- stannite Cu2ZnGeS4 (I-42m): derived from a search for surface states (r2SCAN) share of the crystal's semilocal gap that the face keeps 100 %